First-principles data

1. SiO2/4H-SiC (polar faces), Si on C's site (charge +1; spin moment 1 μB; 1.2 Å into the 4H-SiC from the interface at the Si face (0001) of 4H-SiC; nearest its centre are Si at 0.0 Å, Si at 2.2 Å and Si at 2.2 Å) in a stack: PBEsol on HSE06 geometries (remark: atoms' shifts narrowly missed their lab check; one small model of the interface) initial-state ΔBE(C 1s) due to the defect (single atom, higher ΔBE of 2 site types 3.1 Å from defect center) 0.75 eV, defect-induced initial-state O 1s core-level shift for one atom 3.1 Å from the defect center 0.58 eV, initial-state C 1s BE shift due to the defect for the atom with the lower of 2 distinct values 3.2 Å from its center 0.49 eV, initial-state ΔBE(C 1s) due to the defect (single atom, higher ΔBE of 2 site types 3.2 Å from defect center) 0.83 eV, initial-state contribution to the defect-induced C 1s binding-energy shift ΔEB, averaged over 3 atoms 3.3 Å from the defect center (algebraically lower of 2 distinct shifts at that distance) 0.40 eV, initial-state ΔBE(C 1s) due to the defect (single atom, higher ΔBE of 2 site types 3.3 Å from defect center) 0.57 eV